Task: estimate the DFT-PBEsol result for the band of the bend of SiH bonded to Ge and two Si (mixed with the motion of the slab's own bonds; the lower in wavenumber of 2 such; one mode per cell) at the reacting site after the step SiH2* → SiH* + H* (bridging neighbouring atoms of two dimers in one row (Si and Ge)) on 2×1 Si(001) surface (clean except at the reaction site) (lateral cell size 2.4 nm²) (remark: not checked against measurements; the product may have lower forms).
Answer: infrared intensity (per cell, field normal to the surface) 0.0 km/mol

Task: estimate the DFT-PBEsol result for the band of the bend of CH bonded to two C and Hf (the 6th highest in wavenumber of 6 such; 3 modes per cell) at the reacting site after the step O-Hf(C5H5)(NMe2)2* → O-HfH(C5H5)(NMe2)* + MeN=CH2 (earlier: HfCp(NMe2)3 binds at O-H and loses NMe2 as HNMe2) on α-cristobalite SiO2(101) with 4.9 single silanols per nm² (1.6 nm² cell) (remark: not checked against measurements; the product may have lower forms).
Answer: infrared intensity (per cell, field normal to the surface) 92 km/mol

Task: estimate the DFT-PBEsol result for the band of the symmetric Ge-H stretch of GeH3 bonded to Ge (one mode per cell) at the reacting site before the step GeH3* → GeH* + H2(g) (at the two atoms of one dimer (Ge-GeH3 and Ge-H)) on Ge(001)-2×1 with all other surface sites capped by H (lateral cell size 2.6 nm²) (remark: not checked against measurements).
Answer: infrared intensity (per cell, field normal to the surface) 30 km/mol

Q: What does rev-vdW-DF2 give for the band of the rock of NH2 bonded to two Si (one mode per cell) at the reacting site before the step N-MoF5* + NH3 → N-MoF4(NH2)* + HF (earlier: MoF6 binds at N-H and loses F as HF; one surface proton had also moved) on β-Si3N4(0001) with 6.0 NH2 and 6.0 NH per nm² (1.5 nm² cell) (remark: not checked against measurements; less sure, as it couples to atoms that were held)?
A: The infrared intensity (per cell, field normal to the surface) is 1.5 km/mol.